First-principles data

[DFT (r2SCAN)] MgS (P63mc), -1.5% uniaxial strain along [1-100]: computed smallest direct gap = 4.041 eV
[LAK] PbSeTeZn (R3m): computed smallest direct gap = 1.464 eV
[rev-vdW-DF2] MoTe₄W (P6̄m2), (0001) plane strained biaxially by -0.8%: computed smallest direct gap = 0.990 eV
[GFN1-xTB (tight binding)] Mo₃S₅Se₃W (Pm), ε_[010] = +1%, uniaxial (remark: doubtful: it relaxed to a cell whose proportions differ from the given one's by over 8%): computed smallest direct gap = 1.398 eV
[DFT (PBE)] Al₂SeTe, freestanding sheet: computed smallest direct gap = 1.894 eV
[DFT (PBE)] Cd4S3Se (Cm), -1.5% biaxial strain in the (001) plane: computed smallest direct gap = 0.852 eV
[DFT (PBEsol)] Ba₄HfO₁₂Ti₂Zr (I4/mmm), (001) plane strained biaxially by +0.5%: computed smallest direct gap = 2.329 eV
[PBE0] FH₄N (P6₃mc): computed smallest direct gap = 8.952 eV